{"compound": "rhombohedral ClO3F", "space_group": "R3m, No. 160", "system": "(02-21) facet", "method": "r2SCAN+rVV10", "surface energy [J/m2]": 0.08}
{"compound": "orthorhombic YGa", "space_group": "Cmcm, No. 63", "system": "(010) facet", "method": "r²SCAN", "surface energy [J/m2]": 0.85}
{"compound": "orthorhombic YGe3", "space_group": "Cmcm, No. 63", "system": "(150) facet", "method": "r2SCAN+rVV10", "surface energy [J/m2]": 1.15}
{"compound": "trigonal AlGe2Si2As", "space_group": "P3m1, No. 156", "system": "(11-23) facet", "method": "r²SCAN", "remark": "may be polar", "surface energy [J/m2]": 1.30}